bare Ta(110), ordered monolayer of the phosphonic acid C18H39O3P (R-PO(OH)2 → RPO3* + H2, R = octadecyl), 4.35 molecules per nm², 1 per cell | rev-vdW-DF2 (remark: not checked against measurements) | reaction energy per molecule (from the uncoated surface and the gas, negative if favourable): -5.22 eV | reaction energy per area (from the uncoated surface and the gas, negative if favourable): -22.7 eV/nm² | work function of the uncoated surface: 5.04 eV
the reaction SiHCl3* → SiHCl2* + Cl* on Si-terminated C54-TiSi2(111) precovered with 4.4 CH3CH(CH3)O per nm², 1.36 nm² cell | rev-vdW-DF2 (remark: the layer has a lower arrangement that the search missed; the surface itself rearranges; counts from the reactant's rearranged layer; the search may have missed a lower arrangement of the layer; the barrier may be too low, as DFT didn't follow the whole path; a lower path may have been missed) | Cl-Si distance in the transition state (breaking bond): 2.62 Å | magnitude of the transition state's imaginary frequency (rigid slab): 138 cm-1 | net Bader charge on the adsorbate in the transition state: -0.64 e | zero-point correction to the forward barrier: -0.07 eV